Computed values

Q: What does r2SCAN+rVV10 give for C₁₉H₁₇N (P2₁)?
A: The density-of-states mass of conduction electrons is 7.1 m_0, the NC (300 K) is 4.8e+20 cm^-3, the energy separation between the two lowest conduction bands is 0.00 eV, the valence-band hole effective mass is 14 m_0, the m*_DOS,h is 9.9 m_0 and the Nv at room temperature is 7.8e+20 cm^-3.